Computed values

diamond-cubic Ge (space group Fd-3m), silicon in an interstitial position; r²SCAN; r_min(Si–Ge), charge state q = 0: 2.38 Å
GeAsSe (space group Pnna), interstitial Si; DD-RSH-CAM (remark: the guest may have taken a host atom's site); r_min(Si–Ge), charge state q = 0: 2.36 Å